DFT results

LaYN2 in P4/mmm / AM05 (remark: doubtful: differences from other cells or methods may come from unequal k-meshes, smearings or other settings) / lowest q = 0 optical phonon frequency ν_opt (minus sign if imaginary): -346.3 cm⁻¹
wurtzite ZnTe in No. 186 / PW91 / lowest q = 0 optical phonon frequency ν_opt (minus sign if imaginary): 44.79 cm⁻¹
TaRu2Al in No. 123, strained +5.4% in shear between [100] and [001] / PET-OMat-S (machine-learned potential) / lowest q = 0 optical phonon frequency ν_opt (minus sign if imaginary): 124.5 cm⁻¹
InAlAsBi in No. 25 / PET-OMat-S (machine-learned potential) / lowest q = 0 optical phonon frequency ν_opt (minus sign if imaginary): 46.49 cm⁻¹